Calculated properties

With harmonic transition-state theory on rev-vdW-DF2, we obtain for the reaction Mo(acac)* → Mo(CH3C(O)CHC(CH2)O)* + H* on Mo(111) (acac: acetylacetonate) (remark: this method missed its lab check on barriers) a log10 of the forward rate constant in s⁻¹ (200 °C) of 9.0, a log10 of the forward rate constant in s⁻¹ (300 °C) of 9.6, a log10 of the forward rate constant in s⁻¹ (400 °C) of 10.1 and a log10 of the backward rate constant in s⁻¹ (300 °C, per site at unit coverages) of 3.7.